{"compound": "In2AlAs2Sb", "space_group": "#156", "system": "substitutional Sn impurity at the Sb site, under -1.6% of biaxial strain in the (0001) plane (on the ordered crystal's own axes), 1 in 4", "method": "DFT-PBEsol", "remark": "doubtful", "substitution energy [eV]": 0.35}
{"compound": "Sn3SiGe4", "space_group": "P3m1", "method": "DFT-r2SCAN", "density of states within about 0.4 eV of the Fermi level [states/eV per atom]": 0.061}
{"compound": "beta-Sn3N4(0001) surface", "system": "8.6 Å film", "method": "PBE+D3", "work function [eV]": 5.55}
{"compound": "PtPdTe4", "space_group": "P21/c", "system": "(010) surface, 10.2 Å film", "method": "DFT-PBEsol", "surface energy [J/m²]": 0.43}